Computed values

Sr6Zr3O10S2 (space group P21/c) by r2SCAN => elastic shear modulus 59 GPa, modulus of elasticity 148 GPa
chalcopyrite FeAgSe$_2$ by r2SCAN => elastic shear modulus 13 GPa, modulus of elasticity 37 GPa
trigonal Al$_2$Cd$_2$LiNaF$_{12}$ (space group P321, #150) by r2SCAN+rVV10 => elastic shear modulus 27 GPa, modulus of elasticity 71 GPa
monoclinic CoLaSi$_3$ (space group C2/m, #12) by r2SCAN => elastic shear modulus 63 GPa, modulus of elasticity 159 GPa
rutile VO$_2$ (space group P4$_2$/mnm, #136) by PBEsol => elastic shear modulus 117 GPa, modulus of elasticity 303 GPa
ThBPO₃N₂ (space group P2₁/c, no. 14) by r2SCAN => elastic shear modulus 89 GPa, modulus of elasticity 229 GPa
tetragonal CdBiO$_2$Cl (space group P4mm, #99) by r2SCAN+rVV10 => elastic shear modulus 12 GPa, modulus of elasticity 34 GPa
triclinic CuNa$_{11}$Si$_{12}$O$_{12}$N$_{12}$ (space group P1, #1) by r2SCAN+rVV10 => elastic shear modulus 68 GPa, modulus of elasticity 170 GPa
tetragonal HgCa$_{12}$O$_{13}$ (space group I4/m, #87) by r2SCAN => elastic shear modulus 74 GPa, modulus of elasticity 183 GPa
rhombohedral ThCuNS (space group R$\bar{3}$m, #166) by r2SCAN => elastic shear modulus 41 GPa, modulus of elasticity 112 GPa
orthorhombic Ti$_5$B$_2$C$_3$ (space group Cmmm, #65) by r2SCAN => elastic shear modulus 174 GPa, modulus of elasticity 417 GPa
tetragonal CuThPO (space group P4/nmm, #129) by r2SCAN => elastic shear modulus 81 GPa, modulus of elasticity 204 GPa